{"compound": "Co7Ni", "space_group": "Fm-3m", "system": "double counting: fixed, bands: r2scan, kelvin: 600", "method": "r2SCAN+DMFT at 600 K with a fixed double counting", "share of the density of states projected onto magnetic ions at the poorer gap edge in dynamical mean-field theory (0 if there is no gap or a wide band sets it) [%]": 0.00}
{"compound": "WReCo2B2", "space_group": "Pmn21", "system": "double counting: fixed, bands: r2scan, kelvin: 600", "method": "r2SCAN+DMFT at 600 K with a fixed double counting", "share of the density of states projected onto magnetic ions at the poorer gap edge in dynamical mean-field theory (0 if there is no gap or a wide band sets it) [%]": 0.00}
{"compound": "Ti4Fe4Rh3Sn4", "space_group": "P-43m", "system": "double counting: fixed, bands: r2scan, kelvin: 600", "method": "r2SCAN+DMFT at 600 K with a fixed double counting", "share of the density of states projected onto magnetic ions at the poorer gap edge in dynamical mean-field theory (0 if there is no gap or a wide band sets it) [%]": 0.00}
{"compound": "Cr3Al2Ge", "space_group": "P-3m1", "system": "double counting: fixed, bands: r2scan, kelvin: 600", "method": "r2SCAN+DMFT at 600 K with a fixed double counting", "share of the density of states projected onto magnetic ions at the poorer gap edge in dynamical mean-field theory (0 if there is no gap or a wide band sets it) [%]": 0.00}
{"compound": "Ni4Pd4Ag", "space_group": "I4/mmm", "system": "double counting: fixed, bands: r2scan, kelvin: 600", "method": "r2SCAN+DMFT at 600 K with a fixed double counting", "share of the density of states projected onto magnetic ions at the poorer gap edge in dynamical mean-field theory (0 if there is no gap or a wide band sets it) [%]": 0.00}
{"compound": "NiMo3Te3", "space_group": "C2/m", "system": "u: 8.0, double counting: fixed, bands: r2scan, kelvin: 600", "method": "r2SCAN+DMFT at 600 K with U = 8 eV and a fixed double counting", "share of the density of states projected onto magnetic ions at the poorer gap edge in dynamical mean-field theory (0 if there is no gap or a wide band sets it) [%]": 0.00}
{"compound": "YFeRhSi2", "space_group": "P4/nmm", "system": "double counting: fixed, bands: pbesol, kelvin: 600", "method": "PBEsol+DMFT at 600 K with a fixed double counting", "share of the density of states projected onto magnetic ions at the poorer gap edge in dynamical mean-field theory (0 if there is no gap or a wide band sets it) [%]": 0.00}
{"compound": "TiFeAl", "space_group": "Cmcm", "method": "r2SCAN+DMFT at 600 K with a fixed double counting", "share of the density of states projected onto magnetic ions at the poorer gap edge in dynamical mean-field theory (0 if there is no gap or a wide band sets it) [%]": 0.00}